{"compound": "Si(CH3)2(OC(CH3)(CHC(CH3)(O)))/Mo(110) adsorption system", "method": "rev-vdW-DF2", "shortest bond from adsorbate C to surface Mo [Å]": 2.23, "shortest bond from adsorbate O to surface Mo [Å]": 2.11, "shortest bond from adsorbate Si to surface Mo [Å]": 2.65, "longest C-C bond length within the adsorbate [Å]": 1.51, "longest C-O bond length within the adsorbate [Å]": 1.48, "O-Si bond length within the adsorbate [Å]": 1.87}